V3Ru4Ni in I4/mmm; r²SCAN+rVV10; volume per atom: 12.9 Å³ per atom
ULiN$_2$ in I4$_1$/amd, (001) surface, 16.5 Å film; PBEsol; surface energy: 0.92 J m-2
Ni$_2$HfSi$_2$ in P4/nmm, neutral vacant Hf site, 40-atom cell, from the pure elements; MACE-MPA-0 (machine-learned potential); energy of formation: 3.45 eV
Rh$_6$Sc$_2$B in Fm$\bar{3}$m, neutral vacant Sc site, 36-atom cell, from the pure elements; r2SCAN; energy of formation: 5.74 eV